Calculated properties

Crystal  Space group  Functional  Result
ZrRu6P4  P-6m2  r2SCAN  root-mean-square Fermi velocity 3.33 10⁵ m/s; plasma frequency along a 2.16 eV; plasma frequency along b 2.16 eV; plasma frequency along c 3.92 eV
ZrTe5  Cmcm  r2SCAN, from the Fermi surface  mean plasma frequency 0.74 eV
TiP-type HfAs  P63/mmc  Meep, on r2SCAN  contrast of the mask's dense lines 95.2 %; mask's difference in best focus between two pitches 5.9 nm
Mg1 O5 Zn4  Cmc2_1, No. 36  r2SCAN  bulk modulus 144 GPa